Calculations on Ge4SSe3 (space group Pm) (-0.8% equibiaxial strain in (001)) with rev-vdW-DF2 yield a longest distance from S to its first shell of neighbours of 2.498 Å and a strain normal to the (001) plane of 0.271 %.